DFT results

According to r2SCAN, NdPd2Si2 [I4/mmm] has a mean on site force constant (Nd) of 111 N/m, a mean on site force constant (Pd) of 106 N/m and a mean on site force constant (Si) of 141 N/m. According to r2SCAN, the XPS Hg 4f signal of hexagonal HgO (reference: mercury, in space group 166) has a binding energy from the valence band top of 98.94 eV, a binding energy shift of -0.96 eV, an initial state part of the shift of -1.88 eV and a screening part of the shift of 0.92 eV. According to HSE06 with spin–orbit coupling, holes in Ag2HgGeTe3Se [Cm] has a highest power factor over relaxation time (with a coefficient of at least 100 microvolt per K, 300 K) of 3.2 ×10¹⁰ W/(m K² s) and a highest power factor over relaxation time (with a coefficient of at least 100 microvolt per K, 600 K) of 18 ×10¹⁰ W/(m K² s). At the r2SCAN level, CdGaON [Pca21] (remark: signs depend on the cell's orientation) shows a Pockels coefficient (r33) of 3.73 pm/V, a Pockels coefficient (r13) of -1.47 pm/V, a Pockels coefficient (r42) of 0.68 pm/V, a Pockels coefficient (r51) of -0.63 pm/V and a Pockels coefficient (r23) of 0.39 pm/V. According to r2SCAN, NdAlGe₂O₇ [#14] has a vibrational free energy (50 K) of 77 meV/atom, a vibrational free energy (100 K) of 76 meV/atom, a vibrational free energy (200 K) of 68 meV/atom, a vibrational free energy (298 K) of 53 meV/atom, a vibrational free energy (600 K) of -25 meV/atom and a vibrational free energy (1000 K) of -183 meV/atom. According to r2SCAN+U, NdTiO3 [Pnma] has a mean on site force constant (Nd) of 197 N/m, a mean on site force constant (Ti) of 291 N/m and a mean on site force constant (O) of 160 N/m. According to r2SCAN+rVV10, Ba₂TiSe₄ [#11] has a highest phonon frequency of 383 cm-1, a highest longitudinal phonon frequency at gamma of 383 cm-1, a mean phonon frequency of 134 cm-1, a Debye temperature of the mean phonon frequency of 258 K, a widest phonon gap of 113 cm-1 and a zero point energy of 25.0 meV/atom. At the r2SCAN+rVV10 level, CrMoSe₂S₂ [#187] (600 K) shows a cubic forces at classical thermal displacements percent of harmonic of 19, a four phonon percent of heat carrying phonons scattering of 6 and a tunnelling percent of conductivity of 0.00. At the r2SCAN level, CuInSeS [R3m] shows a vibrational free energy (50 K) of 28 meV/atom, a vibrational free energy (100 K) of 23 meV/atom, a vibrational free energy (200 K) of 0.0 meV/atom, a vibrational free energy (298 K) of -34 meV/atom, a vibrational free energy (600 K) of -180 meV/atom and a vibrational free energy (1000 K) of -433 meV/atom. According to r2SCAN+U, VMo₂S₄ [#12] (remark: without LO-TO splitting) has a highest zone-center phonon frequency of 375 cm-1. At the r2SCAN level, TaRh₂Zn [#139] shows a resistivity at 300 K (a) of 41 μΩ cm and a resistivity at 300 K (c) of 5.7 μΩ cm. According to r2SCAN, CaGa2S4 [Cccm] (at 600 K) has a frequency below which heat is carried in 100 nm grains (50%) of 68 cm-1 and a frequency below which heat is carried in 100 nm grains (90%) of 178 cm-1.